formula  case  functional  remark  interstitial-H binding energy (positive if bound) relative to 3 separate H_i 6.0 Å into amorphous InGaZnO4, Fermi energy at the a-InGaZnO4 VBM [eV]
vacant Ga site holding 3 added H near the interface between amorphous SiO2 and the amorphous InGaZnO4 beneath it  2.6 Å into the amorphous InGaZnO4 from interface 1  r2SCAN meta-GGA  one site in one model; the defect moves or rebonds away from this site; includes a wider rearrangement of the stack; not checked against measurements  -0.12